formula	symmetry	method	magnetic moment [μB per atom]
Ag1 Cl3 F1 Rb2	Immm, #71	r2SCAN+rVV10	0.00